Simulation summary

Ga3Al2N2P3 (Cm, #8) by DFT-PBEsol (remark: without LO-TO splitting) => maximum zone-center phonon frequency (no LO-TO splitting) 648 1/cm
NbTi2SiC4 (P3m1) by PET-OMAD-S (machine-learned potential) (remark: without LO-TO splitting) => maximum zone-center phonon frequency (no LO-TO splitting) 716 1/cm
AuAgCu2 (Pmmm) by EAM (force field) (remark: without LO-TO splitting) => maximum zone-center phonon frequency (no LO-TO splitting) 203 1/cm
Fe2Ni5 (C2/m, #12) by MACE-MPA-0 (machine-learned potential) (remark: without LO-TO splitting) => maximum zone-center phonon frequency (no LO-TO splitting) 244 1/cm
Ba2PN3 (P-1, #2) by DFT-PBEsol (remark: without LO-TO splitting) => maximum zone-center phonon frequency (no LO-TO splitting) 909 1/cm
SrCa2N2 (P-3m1, #164) by PET-OMat-S (machine-learned potential) (remark: without LO-TO splitting) => maximum zone-center phonon frequency (no LO-TO splitting) 378 1/cm
SrV3O8 (C2/m, #12) by SevenNet-l3i5 (machine-learned potential) (remark: without LO-TO splitting) => maximum zone-center phonon frequency (no LO-TO splitting) 930 1/cm
Au2AgCuIn (R3m, #160) by PET-MAD-S 1.6 (machine-learned potential) (remark: without LO-TO splitting) => maximum zone-center phonon frequency (no LO-TO splitting) 195 1/cm